First-principles data

We ran r2SCAN with HSE06 band edges on Nd vacancy in BaNdGaO4 [P212121] and found that its ZPL energy for electron capture by the -2 charge state is 3.68 eV, its relaxation energy for electron capture in charge state -2 is 1.41 eV, its average vibrational quantum for electron capture by a centre of charge -2 is 50 meV, its lower bound on the Huang–Rhys factor S for electron capture in charge state -2 is 28.4, its classical barrier for electron capture by multiphonon emission at a center of charge -2 is 0.91 eV and its PL peak position for radiative electron capture by the -2 charge state is 2.27 eV.

We ran r2SCAN with HSE06 band edges on a substitutional N impurity at the O site in SrSnSi₃O₉ [P6̄c2] (site 6k at 0.42 0.29 0.25) (remark: further charges may be stable) and found that its ZPL energy for electron capture by the 0 charge state is 2.95 eV, its relaxation energy for electron capture in charge state 0 is 1.41 eV, its average vibrational quantum for electron capture by a centre of charge 0 is 84 meV, its classical barrier for electron capture by multiphonon emission at a center of charge 0 is 0.42 eV, its PL peak position for radiative electron capture by the 0 charge state is 1.54 eV and its emission FWHM at room temperature for electron capture in charge state 0 is 0.84 eV.